Calculated properties

| crystal | space group | theory | remark | calculated gap between occupied and unoccupied bands at the sampled k-points (may overestimate the band gap, reported as 0 below 0.1 eV) [eV] |
|---|---|---|---|---|
| TmNiGe3 | Cmmm | PBE | 4f levels left out | 0.00 |
| MnSe<sub>2</sub>O<sub>6</sub> | P2<sub>1</sub>/c, no. 14 | PBE+U | - | 1.45 |
| ZrMn<sub>4</sub>In<sub>8</sub> | I4/mmm, no. 139 | PBE | - | 0.00 |
| KCoGaF<sub>6</sub> | Imma, no. 74 | r2SCAN | - | 1.78 |
| MnS<sub>2</sub>O<sub>6</sub> | P2<sub>1</sub>/c, no. 14 | PBE+U | - | 0.58 |
| CsNi2P6O18 | C2/m | PBE+U | - | 0.00 |
| Fe<sub>4</sub>CoB<sub>2</sub>Si | I4/mcm, no. 140 | PBE | - | 0.00 |
| Cu<sub>3</sub>Fe<sub>2</sub>CoO<sub>6</sub> | C2/m, no. 12 | r2SCAN | - | 0.00 |
| Cs<sub>4</sub>SbFeO<sub>5</sub> | Cm, no. 8 | PBE+U | - | 1.51 |
| Na<sub>2</sub>CoGe<sub>2</sub>O<sub>6</sub> | Fdd2, no. 43 | r2SCAN | - | 1.31 |
| Li2GdCu9 | P4/mbm | PBE+U | - | 0.00 |
| La2MnSbO7 | Imma | PBE+U | - | 0.16 |
| V<sub>2</sub>Ni<sub>21</sub>B<sub>6</sub> | Fm-3m, no. 225 | PBE | - | 0.00 |
| Ba<sub>2</sub>LuNi<sub>3</sub>O<sub>7</sub> | Pmmm, no. 47 | PBE+U | - | 0.00 |
| K2TlFeF6 | Fm-3m | r2SCAN | - | 1.88 |
| Sr3RhCrO6 | R-3c | r2SCAN | - | 1.90 |
| Mg2PrNiAu | P4/nmm | PBE | 4f levels left out | 0.00 |
| VAs3O9 | Cc | r2SCAN | - | 1.16 |
| Cs<sub>3</sub>CoGe<sub>4</sub> | Pmmn, no. 59 | PBE | - | 0.00 |
| NiSnOF<sub>5</sub> | C2/m, no. 12 | r2SCAN | - | 0.86 |
| Co<sub>4</sub>SiO<sub>7</sub> | P6<sub>3</sub>, no. 173 | PBE+U | - | 0.00 |
| FeCo2WO6 | P1 | r2SCAN | - | 0.00 |
| BaMn2Sb2O7 | C2 | r2SCAN | - | 0.91 |
| Mo<sub>3</sub>Fe<sub>2</sub>C | P4<sub>1</sub>32, no. 213 | PBE | - | 0.00 |
| TlPbV2F9 | C2/c | PBE+U | - | 2.03 |
| NiFe<sub>2</sub>MoO<sub>6</sub> | R3, no. 146 | PBE+U | - | 1.43 |
| SmNd2CoSi2 | Pnma | PBE | 4f levels left out | 0.00 |
| Ba<sub>2</sub>TiVO<sub>6</sub> | C2/c, no. 15 | PBE+U | - | 1.37 |
| NaSrNiO3 | Cmce | PBE+U | - | 2.06 |
| Cs<sub>3</sub>Cr<sub>5</sub>O<sub>9</sub> | P31m, no. 157 | r2SCAN | - | 0.70 |
| MgMn<sub>8</sub>O<sub>13</sub> | R-3, no. 148 | r2SCAN | - | 0.00 |
| Tb<sub>7</sub>Cr<sub>4</sub>B<sub>9</sub> | C2/m, no. 12 | PBE | 4f levels left out | 0.00 |